{"formula": "zinc-blende Si0.5Ge0.5", "case": "B_{i} defect, atomically ordered alloy, net magnetization 1 μB/cell (q = 0), 0 μB/cell (q = -1), metastable structure at q = 0", "xc": "HISS", "remark": "one charge is never the lowest (negative U); this method missed its lab check", "charge-state transition level (−1/0) referenced to the VBM [eV]": 0.72, "charge-state transition level (−1/0) under the CBM [eV]": 0.63}
{"formula": "aqueous conversion of [Fe(C4H4O5)(H2O)4]⁺ (octahedral, sextet, ligand bound by 1 alcohol O and 1 carboxyl O, protonated at carboxyl O) to [Fe(C4H4O5)(H2O)3]⁺ (octahedral, sextet, ligand bound by 1 alcohol O and 2 carboxyl O, protonated at carboxyl O)", "case": "balanced by liquid water; ligand, in any protonation state: L-malate", "xc": "r2SCAN-D4/SMD//B3LYP-D4 with no outer waters", "remark": "not checked against measurements", "standard Gibbs energy change (ΔG°, 25 °C) [kJ/mol]": 13.9}
{"formula": "gaseous TiCl3(OtBu)⁺", "case": "doublet, cation of: (tert-butoxo)trichlorotitanium", "xc": "ωB97X-D3(BJ)", "remark": "the ion is at best metastable", "Hirshfeld atomic charge of Ti [e]": 0.53, "minimum Hirshfeld charge on a single Cl atom [e]": -0.05, "most positive chlorine Hirshfeld atomic charge [e]": -0.03, "total Hirshfeld charge of the OC(CH₃)₃ fragment [e]": 0.59, "Hirshfeld spin population ρ_spin(Ti)": 0.01, "lowest Hirshfeld atomic spin density among the Cl atoms": 0.00}
{"formula": "cubic Y2O3", "sg": "Ia-3", "case": "vacancy-mediated Ge diffusion on the Y sublattice, path: the lowest for long-range travel, charge -2", "xc": "DFT (r2SCAN)", "remark": "not checked against measurements", "migration energy [eV]": 2.56}
{"formula": "amorphous SiO2 with 4.1 OH per 100 Å² of surface", "case": "reaction O-[C2H6ClSi]* + Hf(NMe2)4 → O-Hf(NMe2)3* + [C2H6ClSi]NMe2 (Hf(NMe2)4 = tetrakis(dimethylamido)hafnium) at a full inhibitor layer of dichlorodimethylsilane (bound by SiMe2Cl2 + H* → SiC2H6Cl* + HCl; 2.8 per nm²), A = 1.45 nm² per cell", "xc": "ωB97M-V//r2SCAN+rVV10", "remark": "not checked against measurements; one patch of a glass that a learned potential made; the slab has a lower form", "reaction energy from the separated reactants to the adsorbed products [eV]": 0.07, "overall reaction energy, separated reactants to separated products [eV]": -0.61}
{"formula": "rutile TiO2", "sg": "P42/mnm", "case": "F on O's site, charge 0, spin 1/2, about Cs symmetry, nucleus: O with 3 Ti at 1.88 to 1.98 Å, 1.98 Å from the atom with the most spin", "xc": "hybrid DFT (HSE06)", "remark": "the sign means little, as η is near 1", "C_Q(¹⁷O) [MHz]": 1.22, "EFG asymmetry (V_xx − V_yy)/V_zz": 0.91}
{"formula": "amorphous indium zinc oxide with an atomic In:Zn ratio of 5:1", "case": "In atom (bonded to 5 O; to 6 O without the defect; 2.71 Å from the defect) at an O vacancy holding two H (charge +2; as one H on metal and a hydroxyl; the missing O was bonded to 4 In and 1 Zn; nearest metals Zn at 2.0 Å, In at 2.3 Å, In at 2.6 Å, In at 2.7 Å and In at 2.8 Å)", "xc": "DFT (r2SCAN)", "remark": "not checked against measurements; a learned potential made the glass; without the cell's charged background, about 0.2 eV higher per unit of positive charge; with the core hole its sign may differ", "ΔE_B(In 1s, initial state) with respect to the pristine-film In average [eV]": 0.51, "initial-state contribution to the In 1s binding energy shift, referenced to the same atom with no defect present [eV]": 0.41}
{"formula": "gas-phase dissociative ionization e⁻ + AsH2Ph → AsHPh⁺ + H + 2 e⁻", "xc": "ωB97M-V//ωB97X-D3(BJ)", "remark": "not checked against measurements", "minimum energy thermochemically required for the reaction at 0 K [eV]": 10.54}
{"formula": "wurtzite AlN with In on 25% of the cation sites, with the dopants filling whole columns along c", "case": "stress-free, Al36In12N48 cell", "xc": "DFT (PBEsol)", "clamped static relative permittivity perpendicular to the c axis": 9.33, "static k value along c at fixed strain": 10.81}
{"formula": "uncovered Ru(0001) surface", "case": "reaction Co(C5H5)(CO)* → Co(C5H5)* + CO* (further dissociation; following CoCp(CO)2 → Co(C5H5)(CO)* + CO*; the grafted Co is bonded to three Ru of the surface), A = 1.01 nm² per surface cell", "xc": "r2SCAN+rVV10", "ΔZPE of reaction [eV]": 0.00}
{"formula": "amorphous MoO3, OH coverage 4.1 nm⁻² (native MoOx model)", "case": "reaction O-H* + MoOCl4 → O-MoCl4(OH)*, A = 1.46 nm², P = 10 Pa", "xc": "transition-state theory on ωB97M-V//r2SCAN+rVV10", "remark": "r2SCAN+rVV10 missed its lab check on sticking probabilities; an upper limit; from a constrained structure, not a true saddle; one patch of a glass that a learned potential made; with estimated vibrations", "log10[k(250 °C)/s⁻¹] for the adsorbed precursor state reacting": -3.1}
{"formula": "t-ZrO2 (110) slab in vacuum (P42/nmc, 6 cation layers)", "case": "top and bottom surfaces each with 4 H2O added per 26 Å², Miller indices of the 3.6 × 3.6 × 5.2 Å cell", "xc": "one-shot HSE06 on r2SCAN+rVV10 orbitals and geometries", "remark": "not checked against measurements", "excess energy over the bulk monoclinic (P21/c) polymorph and free H2O molecules at 0 K [meV per cation]": -111.2, "bulk energy difference ΔE, parent phase minus monoclinic (P21/c) phase [meV per cation]": 96.6}
{"formula": "polar orthorhombic (Pca21) HfO2 with Y on 3.12% of the cation sites and Ta on 3.12% of the cation sites", "case": "zero stress, one Hf30YTaO64 SQS supercell, coherent switching, oxygen moving across the cation planes, Pbcm pathway", "xc": "r2SCAN+rVV10", "average relative displacement of anions and cations on polarization reversal [Å]": 0.690, "effective charge of an anion over its travel [e]": -2.04}
{"formula": "the gas-phase dissociative ionization e⁻ + AsH(SiH3) → As(SiH3) + H⁺ + 2 e⁻", "xc": "r2SCAN-D4//ωB97X-D3(BJ)", "remark": "not checked against measurements", "minimum energy thermochemically required for the reaction at 0 K [eV]": 16.52}
{"formula": "gaseous CuCl(OH)", "case": "name: chloro(hydroxo)copper", "xc": "ωB97M-V//ωB97X-D3(BJ)", "Cl 3p weight in the hole orbital created by vertical ionization [%]": 75, "Cu 3d weight in the hole orbital created by vertical ionization [%]": 23, "RMS radius of the vertically ionized orbital [Å]": 1.4}
{"formula": "intermediate of the gas-phase ligand exchange Al(CH3CH(CH3)O)(CH3)2 + AlCl3 → Al(CH3)2Cl + Al(CH3CH(CH3)O)Cl2", "case": "singlet state, after bond formation but before bond cleavage", "xc": "ωB97X-D3(BJ)", "S_rel (298 K, 1 bar, separated reactants as zero) [J/(mol K)]": -200.6, "Hirshfeld fragment charge (first reactant) [e]": 0.10}